At the r2SCAN meta-GGA level, Zr2MnGe2 (P4/mbm) shows a magnetic moment of 0.56 μB/atom.
At the r2SCAN meta-GGA level, CoNi3Pd (P21/m) shows a magnetic moment of 0.89 μB/atom.
According to r2SCAN meta-GGA, Cu2MnGeS4 (I-42m) has a magnetic moment of 0.00 μB/atom.
According to r2SCAN+U, EuVF6 (R-3) has a magnetic moment of 1.00 μB/atom.
At the r2SCAN+rVV10 level, NiSe5 (Cmmm) shows a magnetic moment of 0.00 μB/atom.
At the r2SCAN+rVV10 level, C24H24CoN6O4 (P-1) shows a magnetic moment of 0.05 μB/atom.
At the r2SCAN+U level, Mg3Mn3O4(BO3)2 (P1) shows a magnetic moment of 0.00 μB/atom.
According to r2SCAN+U, CsNiFeF6 (Imma) has a magnetic moment of 0.33 μB/atom.
At the r2SCAN+rVV10 level, CsMnPaSe3 (Cmcm) shows a magnetic moment of 0.50 μB/atom.
According to r2SCAN+U, Sr7Mn4O15 (P21/c) has a magnetic moment of 0.00 μB/atom.
According to r2SCAN+U, CsNiTc2O8 (P-1) has a magnetic moment of 0.08 μB/atom.
At the r2SCAN+rVV10 level, LiLaEuSe3 (C2/m) shows a magnetic moment of 0.00 μB/atom.
At the r2SCAN meta-GGA level, Ca2CuO2F2 (I4/mmm) shows a magnetic moment of 0.00 μB/atom.
At the r2SCAN+rVV10 level, Tl3YU2Se6 (C2/m) shows a magnetic moment of 0.00 μB/atom.
At the r2SCAN meta-GGA level, Sc2AlCrS6 (R3) shows a magnetic moment of 0.30 μB/atom.
According to r2SCAN meta-GGA, Ti4In3 (P6/mmm) has a magnetic moment of 0.00 μB/atom.
According to r2SCAN meta-GGA, Ba2CaCu2ZnO6 (P4/mmm) has a magnetic moment of 0.00 μB/atom.
At the r2SCAN meta-GGA level, V6Zn (R-3) shows a magnetic moment of 0.00 μB/atom.
At the r2SCAN meta-GGA level, Ti3CoC (Cmcm) shows a magnetic moment of 0.00 μB/atom.
According to r2SCAN+rVV10, Na2CaPuBr8 (P2/m) has a magnetic moment of 0.33 μB/atom.
According to r2SCAN+U, LaCu3Co4O12 (Im-3) has a magnetic moment of 0.00 μB/atom.
At the r2SCAN meta-GGA level, CrFe3 (Pm-3n) shows a magnetic moment of 1.39 μB/atom.
According to r2SCAN meta-GGA, Sc5Co2PdIn2 (P4/mbm) has a magnetic moment of 0.00 μB/atom.
In the lab, Co20Al3B6 (Fm-3m) shows a saturation moment per atom of 0.41 μB (Cr23C6 type). At the r2SCAN meta-GGA level, Co20Al3B6 (Fm-3m) shows a magnetic moment of 0.80 μB/atom.